1. InAlS2 in Cm, on the lattice of InAlSe2: r²SCAN arithmetic mean of the Voigt and Reuss shear moduli 10.26 GPa, polycrystalline Young's modulus (Hill) 21.93 GPa, isotropic Poisson ratio (VRH) 0.069, polycrystalline longitudinal sound velocity 2.677 km/s, polycrystalline transverse sound velocity 1.821 km/s
2. Ti2RuC in P63/mmc: GGA-PBEsol (remark: without LO-TO splitting) maximum zone-center phonon frequency (no LO-TO splitting) 620 cm⁻¹
3. PuIn2 in Cmmm: GGA-PBEsol (remark: not the ground state) volume 23.5 Å³ per atom
4. hafnium niobium palladium silicide (HfNb2Pd15Si3) in Cmmm, under uniaxial strain of +0.8% in the [010] direction: PET-OMAD-S (machine-learned potential) volume 15.1 Å³ per atom